hybrid DFT (HSE06) predicts that interstitially incorporated C close to where the Al2O3 film meets the 4H-SiC(0001) substrate (1.7 Å into amorphous Al2O3 from interface 2 (C face, (000-1), of 4H-SiC), bonded to 1 Al + 2 O at charge 0 and to 2 Al + 1 O at charge -4) (remark: one site in one model; includes a wider rearrangement of the stack; its rebonding leaves an atom further out short of a bond; involves a charge that breaks a bond of the interface's own; the defect moves or rebonds away from this site; not converged with the cell's size; this method missed its lab check) has a 0/-1 CTL referenced to the 4H-SiC VBM of 1.11 eV, a 0/-1 defect level measured down from the conduction-band bottom of 4H-SiC of 2.02 eV, a thermodynamic charge-state transition energy (0/-1) measured from the valence band top of amorphous Al2O3 of 3.41 eV, a (0/-1) charge transition level below the CBM of amorphous Al2O3 of 2.03 eV, a -1/-2 CTL referenced to the 4H-SiC VBM of 1.13 eV and a -1/-2 defect level measured down from the conduction-band bottom of 4H-SiC of 2.01 eV.

HISS predicts that the Si vacancy (V_Si) near the SiO2/4H-SiC(1-100) interface (4H-SiC side of interface 1, depth 1.9 Å, site with 4 C neighbors) (remark: one site in one model; one charge is only metastable; the same calculation in HSE06 missed its lab check) has a -3/-4 CTL referenced to the 4H-SiC VBM of 4.17 eV.